SnGeSi2O8 (P1), Al_Si defect (site 2 of 2), 1 out of 4 by LDA (remark: doubtful: it includes the strain energy of another functional's geometry) => substitutional energy 2.80 eV
GeSi2N4 (Imma), Bi substituting for Ge, 1 in 4 by r2SCAN (remark: doubtful: it includes the strain energy of another functional's geometry) => substitutional energy 6.69 eV
wurtzite MgTe (P63mc), Bi substituting for Te, under -0.5% of biaxial strain in the (0001) plane, 1 in 18 by PBE+D3 (remark: doubtful: it includes the strain energy of another functional's geometry) => substitutional energy 2.72 eV
HfZrTiSe6 (P3m1), Sb substituting for Zr, 1 in 4 by PBE+D3(BJ) => substitutional energy 4.11 eV
Hf3ZrO8 (P-4m2), Ta_Zr defect, 1 out of 4 by PBE => substitutional energy 3.42 eV
2H-WTe2 (P63/mmc), Sb substituting for Te, 1 in 16 by rev-vdW-DF2 => substitutional energy 1.17 eV
Na2Ga2Se3 (C2/m), S_Se defect (site 1 of 2), 1 out of 12 by PBE => substitutional energy -0.14 eV
Ni2B (I4/mcm), O_B defect, 1 out of 8 by PBEsol => substitutional energy 1.74 eV
Al8As7Sb (C2), Sn substituting for Al (site 2 of 4), 1 in 16 by LDA (remark: doubtful: it includes the strain energy of another functional's geometry) => substitutional energy 1.72 eV
Ge7Si5 (P3m1), Bi_Si defect (site 4 of 5), 1 out of 15 by PET-OMat-S (machine-learned potential) => substitutional energy 1.16 eV
Si2GeSn (P3m1), S_Ge defect, 1 out of 9 by PBE (remark: doubtful: it includes the strain energy of another functional's geometry) => substitutional energy 0.03 eV
Pd5CdSe (P4/mmm), Co substituting for Cd, 1 in 4 by PBE => substitutional energy 1.85 eV
pyrophanite (MnTiO3) (R-3), Sb_Ti defect, 1 out of 8 by PBEsol (remark: doubtful) => substitutional energy 6.58 eV
Li2TaNbO6 (R3), As_O defect (site 1 of 2), 1 out of 24 by PBEsol (remark: doubtful: it includes the strain energy of another functional's geometry) => substitutional energy 6.93 eV
TiMoS4 (P-6m2), P_S defect (next to 3 Mo), 1 out of 16 by r2SCAN+D3(BJ) => substitutional energy 1.82 eV
MoS2, Fe_Mo defect in a sheet, 1 out of 12 by PBEsol => substitutional energy 3.12 eV
W2MoSi6 (Fmmm), Ge substituting for Si (next to 3 Mo, 5 Si and 2 W), 1 in 18 by PBEsol => substitutional energy 0.71 eV
NbWS3Te (P3m1), I_Te defect, at a (0001) biaxial strain of +0.8% (ordered structure's axes), site fraction 1/4 by MACE-MPA-0 (machine-learned potential) (remark: doubtful: it includes the strain energy of another functional's geometry) => substitutional energy 0.92 eV
Hf2ZrS6 (P-3m1), Cl_S defect (site 1 of 3), 1 out of 24 by vdW-DF-C09 (remark: doubtful: it includes the strain energy of another functional's geometry) => substitutional energy -0.41 eV
LaVGe3 (P63/mmc), Ba_La defect, 1 out of 6 by PET-MAD-S 1.6 (machine-learned potential) => substitutional energy 1.23 eV
beta-AgI (P63mc), Te_I defect, 1 out of 18 by LDA (remark: doubtful: it includes the strain energy of another functional's geometry) => substitutional energy 1.47 eV
Ga3Al3P2As4 (P3m1), In_Ga defect (site 1 of 3), 1 out of 9 by PBEsol => substitutional energy 0.45 eV
NiFeSb (R3m), Au substituting for Ni, 1 in 8 by vdW-DF (remark: doubtful: it includes the strain energy of another functional's geometry) => substitutional energy 1.09 eV
ThNi2 (Fd-3m), Pt_Ni defect, 1 out of 16 by r2SCAN+rVV10 => substitutional energy -1.31 eV